First-principles data

GFN1-xTB (tight binding) run on ordered Hf0.25Ti0.75Se2 [I-42m, No. 121] (remark: doubtful; without LO-TO splitting) finished: maximum zone-center phonon frequency (no LO-TO splitting) = 198 1/cm